Computed values

r2SCAN + Boltzmann transport (3- and 4-phonon and isotope scattering) run on 4H-SiC, polytype 4H, average over all directions (remark: not checked against measurements) finished: lattice thermal conductivity at 300 K (free paths limited by boundaries to 20 nm) = 32.1 W/(m K), lattice thermal conductivity at 300 K (free paths limited by boundaries to 100 nm) = 93.7 W/(m K), lattice thermal conductivity at 300 K (free paths limited by boundaries to 1000 nm) = 235 W/(m K)